Calculated properties

When the reaction [C2H5O]* + HfCl4 → Cl* + [C2H5O]HfCl3 at a full inhibitor layer of ethanol (bound by EtOH + OH* → C2H5O* + H2O; 5.9 per nm²), less one molecule per cell, on amorphous HfO2 surface bearing 6.7 OH groups per nm² (lateral cell area 1.19 nm², under 10 Pa of gas) is calculated with transition-state theory on optB88-vdW//r2SCAN+rVV10 (remark: not checked against measurements; in the adsorbed product the ligand only bridges to the surface; one patch of a glass that a learned potential made; the separated products may be too high; with estimated vibrations), the activation energy from the local Arrhenius slope for gaseous product desorption at 250 °C is 1.12 eV and the base-10 logarithm of the product desorption rate constant in s⁻¹ at 250 °C is 9.2. We ran B2GP-PLYP-D3(BJ)//ωB97X-D3(BJ) on the gas-phase dissociative ionization e⁻ + InF3(NHMe2) → InF3⁺ + HNMe2 + 2 e⁻ (remark: not checked against measurements) and found that its thermodynamic threshold energy at 0 K is 14.89 eV. When the aqueous-phase reaction of HO2⁻ with the silicon cluster model Si(OH)3-SiH3 that breaks the Si–Si bond but not the O–O bond (extra explicit waters: 3, etchant: 1 M, mechanism: associative) is calculated with ωB97M-V/SMD//B3LYP-D4 (remark: this method missed its lab check), the gas-phase electronic component of the free-energy barrier at 25 °C is 21.1 kJ mol⁻¹, the implicit solvation contribution to the free energy barrier at 25 °C is 24.2 kJ mol⁻¹, the zero-point vibrational energy (ZPVE) contribution to the Gibbs energy of activation at 25 °C is -5.0 kJ mol⁻¹, the thermal enthalpy term ΔH‡_therm of the Gibbs energy of activation at 25 °C is -0.2 kJ mol⁻¹ and the −TΔS contribution to ΔG‡ at 25 °C is 1.7 kJ mol⁻¹. When bis(acetylacetonato)dicarbonylruthenium adsorbed on β-Si3N4(0001) with 6.0 OH/nm² and 6.0 NH/nm² (in-plane cell area 1.50 nm²) is calculated with transition-state theory on optB88-vdW//r2SCAN+rVV10 (remark: not checked against measurements; the slab has a lower form), the Arrhenius activation energy E_a,des for desorption of the intact molecule, T = 250 °C is 0.97 eV, the decadic logarithm of the molecular desorption rate constant in s⁻¹ at 150 °C is 8.0, the decadic logarithm of the molecular desorption rate constant in s⁻¹ at 250 °C is 10.3, the decadic logarithm of the molecular desorption rate constant in s⁻¹ at 350 °C is 11.7 and the decadic logarithm of the molecular desorption rate constant in s⁻¹ at 450 °C is 12.8. We ran LDA on r2SCAN+rVV10 geometries on a self-supporting (001)-cut sheet of tetragonal anatase (I41/amd) TiO2 made up of 6 layers of cations (2×2 slab, coverage of 3 H2O per 57 Å² on each face) (remark: not checked against measurements; these methods wrongly put other TiO2 phases below rutile) and found that its excess energy over bulk rutile (space group P42/mnm) and isolated H2O at 0 K is -31.1 meV per cation and its ΔE_bulk of the parent crystal vs. rutile (P42/mnm) is -35.8 meV per cation. We ran transition-state theory on r2SCAN+rVV10 on the reaction O-H* + Ru(EtCp)(dmpd) → O-Ru(EtCp)* + Hdmpd (Ru(EtCp)(dmpd) = (2,4-dimethylpentadienyl)(ethylcyclopentadienyl)ruthenium) at a full inhibitor layer of (dimethylamino)trimethylsilane (bound by SiMe3(NMe2) + H* → SiC3H9* + C2H7N; 2.8 per nm²), less one molecule per cell, on amorphous SiO2 surface bearing 4.1 OH groups per nm² (lateral cell area 1.45 nm², under 10 Pa of gas) (remark: not checked against measurements; from a constrained structure, not a true saddle; one patch of a glass that a learned potential made; the slab has a lower form; the top may be a constrained point on the way into the layer; with estimated vibrations) and found that its log10 of the net rate per site in s⁻¹ at 150 °C, ignoring competing reactions is -13.9, its log10 of the net rate per site in s⁻¹ at 250 °C, ignoring competing reactions is -11.6 and its log10 of the net rate per site in s⁻¹ at 350 °C, ignoring competing reactions is -9.9. When HfCl4 adsorbed on a full inhibitor layer of trimethoxy(propyl)silane (bound by Si(nPr)(OMe)3 + H* → SiC5H13O2* + CH4O; 1.6 per nm²) on amorphous Ta2O5 surface bearing 4.7 OH groups per nm² (in-plane cell area 1.27 nm²) is calculated with ωB97M-V//r2SCAN+rVV10 (remark: not checked against measurements; one patch of a glass that a learned potential made; the slab has a lower form), the molecular adsorption energy (negative if bound) is -1.49 eV. We ran r2SCAN ΔSCF on C_O in β-Ga2O3 (C2/m, No. 12) (charge -2, on the O site with 4 Ga at 1.87 to 2.07 Å, atom: C with 4 Ga at 1.86 to 1.95 Å, part of the defect) (remark: such values missed their lab check; less sure, as charge may have moved towards the hole) and found that its C 1s core-level shift with respect to the carbon interstitial in the +4 charge state is -12.04 eV and its final-state component of the C 1s CLS (vs. C_i with q = +4) is -1.26 eV. When Cr_i in zinc-blende InSb is calculated with DD-RSH-CAM (remark: this charge state isn't settled), the Cr–Sb nearest-neighbour bond length for charge +1 is 2.86 angstrom. When decomposition of adsorbed AlH(CH3)2F to adsorbed AlH(CH3)F and adsorbed CH3 on Al/Ir-terminated IrAl(110) is calculated with r2SCAN+rVV10//rev-vdW-DF2 (remark: the same calculation in rev-vdW-DF2 missed its lab check; a bond is so stretched that an adsorbate may be little more than its pieces), the forward activation barrier from the adsorbed reactant is 0.19 eV. When a random hcp Ru0.833Ir0.167 alloy is calculated with r2SCAN, the average Bader charge of Ir is -0.35 e and the average Bader charge of Ru is 0.07 e. We ran LAK + Landauer transport on the Σ79 (11 1 6)[11-2] symmetric tilt grain boundary in bcc Mo (remark: the same calculation in r2SCAN missed its lab check) and found that its area-normalized resistance is 0.878 fΩ m², its mean electron reflection probability is 50.5 % and its G/A (Landauer) is 0.5750 ×10¹⁵ S/m². When the reaction HF(g) → HF(surface, split or whole) on fluorinated (110) face of rutile-phase SnO2 with, per square nanometer, 4.7 terminal and 4.7 bridging fluorine atoms and an additional 3.1 adsorbed HF (1.29 nm² slab cell) is calculated with HSE06//r2SCAN+rVV10 (remark: not checked against measurements; a rebuilt layer, which a real surface needn't reach; sensitive to the slab's thickness), the average reaction energy from zero to this coverage is -0.42 eV and the mean energy of reaction for raising the coverage from 1.6 per nm² to this value is -0.58 eV. When layered hexagonal Al0.75Sc0.25N (layers constrained to be planar) co-doped with 8.33% Zn on the cation sublattice and 8.33% O on the anion sublattice (fully relaxed Al32Sc12Zn4N44O4 supercell, one special quasi-random structure) is calculated with r2SCAN+rVV10 (remark: not checked against measurements), the relative energy with respect to the wurtzite phase is 131.8 meV per formula unit. We ran ωB97M-V/SMD//B3LYP-D4 on the wet-etch step in which HCl(aq) cleaves the Ga-O bond of Ga(OH)2(H2O)-OZn(OH)(H2O)2 (a cluster standing in for IGZO, ITO or another oxide of In, Ga, Zn or Sn) (reactants plus 3 explicit H2O, preformed etchant complex conc. 1 M, incoming group attaches to the metal first) (remark: this method missed its lab check; the metal has fewer neighbors than in many solids, so may react far more easily than its film; the metal may hold too few waters; ωB97M-V's barriers on metals are below measured ones; forms with a further bridge, which can be much lower, were left out) and found that its overall free-energy barrier ΔG‡ (25 °C, largest climb from the reactants or any earlier minimum) is 37.7 kJ mol⁻¹ and its log10 of the pseudo-first-order Eyring rate constant per bond in s⁻¹ at 25 °C and 1 mol/L preassociated etchant is 6.2. When the reaction W(C6H6)* → W(cyclo[CCHCHCHCHCH])* + H* on Si-terminated tetragonal WSi2(112) is calculated with rev-vdW-DF2 (remark: this method missed its lab check), the forward activation barrier from the adsorbed reactant is 1.79 eV. We ran r2SCAN on an O atom (bonded to 1 In, 1 Ga and 1 Zn; 3.97 Å from the defect) at interstitial H (charge -1; as a hydroxyl; nearest metals Zn at 2.5 Å, In at 2.7 Å, Zn at 2.7 Å, Ga at 3.0 Å and Zn at 3.2 Å) in InGaZnO4 (amorphous, low density, 5.24 g/cm³) (remark: not checked against measurements; a learned potential made the glass; metals trap two of the electrons, and in HSE06 such forms are almost never as stable as charge +1; includes a lasting rearrangement of the glass; without the cell's charged background, about 0.2 eV higher per unit of positive charge; with the core hole its sign may differ) and found that its initial-state O 1s core-level shift (CLS) from the mean O binding energy in the defect-free film is 0.09 eV and its initial-state O 1s core-level binding energy shift relative to the same atom in the defect-free structure is 0.12 eV. We ran HSE06 (partly with r2SCAN force constants) + T-matrix and Boltzmann transport on Sb_As in cubic GaAs (charge q = 0, n_def = 1×10²⁰ cm⁻³) (remark: the same calculation in r2SCAN missed its lab check) and found that its phonon thermal conductivity at 200 K is 56.2 W/mK, its phonon thermal conductivity at 400 K is 28.2 W/mK and its phonon thermal conductivity at 600 K is 18.5 W/mK. When polar o-HfO2 with 3.12% of the cations replaced by Mg and 1.56% of the O sites left vacant as compensation (epitaxially strained to the (111) plane of the polar phase at +3% biaxial strain, in its own lowest-energy orientation, single Hf31MgO63 SQS) is calculated with LDA (remark: not checked against measurements), the ΔE vs. polar Pca21 film is 0.0 meV per formula unit. We ran r2SCAN with half a core hole on an O atom (of a hydroxyl; neighbours In at 2.08 Å (which has 5 O), In at 2.13 Å (6 O); H at 0.970 Å; 0.97 Å from the defect) at interstitial H (charge +1; as a hydroxyl; nearest metals In at 2.5 Å, In at 2.7 Å, Ga at 2.7 Å, In at 2.8 Å and In at 2.9 Å) in a-InGaZnO (In:Ga:Zn = 10:1:1) (spectral broadening 1 eV, measured ZnO peak used as the energy calibration standard) (remark: not checked against measurements; a learned potential made the glass; includes a lasting rearrangement of the glass) and found that its X-ray absorption cross-section σ at O K-edge peak 1 of 3 is 0.89 Mb, its absolute height of the 2nd of 3 peaks in the oxygen K-edge absorption spectrum is 1.19 Mb and its O K-edge XANES peak cross-section (peak 3 of 3) is 0.64 Mb. We ran rev-vdW-DF2//r2SCAN+rVV10 on the reaction MoCl5 → MoCl4* + Cl* at a full inhibitor layer of butylphosphonic acid (bound by BuPO3H2 + OH* → PC4H10O3* + H2O; 1.4 per nm²) on amorphous WO3, OH coverage 4.1 nm⁻² (native WOx model) (in-plane cell area 1.46 nm²) (remark: not checked against measurements; from a constrained structure, not a true saddle; one patch of a glass that a learned potential made) and found that its E_TS − E(separated reactants) is -0.43 eV, its E_a from the adsorbed state is 0.29 eV and its shift of the transition-state energy by the inhibitor, inhibited less uninhibited surface, each at its best site is 0.12 eV. We ran r2SCAN+rVV10//rev-vdW-DF2 on the reaction Al(CH3)2Cl2* → Al(CH3)2Cl* + Cl* on Al-terminated RuAl(100) (remark: this method puts whole depositions too far uphill) and found that its reaction energy with each species adsorbed separately is -0.02 eV. When Pt2Ga3 (P-3m1, No. 164) (after r2SCAN structural relaxation) is calculated with r2SCAN + Boltzmann transport with a constant mean free path (remark: this method missed its lab check), the apparent carrier concentration from the magnitude of the mean Hall coefficient at 295 K is 1.39 ×10²² cm⁻³ and the Hall mobility per nm of mean free path at 295 K is 2.87 cm²/(V s). When the reaction Ga(CH3)3(g) → Ga(CH3)2* + CH3* (dissociative adsorption; Ga(CH3)2 goes to the As atom and CH3 to the Ga atom) at two bonded surface atoms (bare Ga and bare As) on clean Al0.5Ga0.5As (110) facet (in-plane supercell area 1.36 nm²) is calculated with r2SCAN+rVV10 (remark: one random arrangement of the alloy), the ZPE correction to the reaction energy, separated reactants → product is 0.06 eV.